* hexagonal TiPtGa (space group P63/mmc): LDA (VWN) density of states within about 0.4 eV of the Fermi level 0.688 states/eV per atom
* rhombohedral Ba4NiO6 (space group R-3c), neutral Ni(i), 44-atom cell, from the pure elements: r2SCAN+rVV10 formation energy 1.18 eV